fluorite-type SiO2 / PBEsol / ΔH_f: -1.76 eV per atom; vs lab value: SiO2 (c II, P3121): formation enthalpy -910.7 kJ/mol (298.15 K, crystalline form stable below 848 K)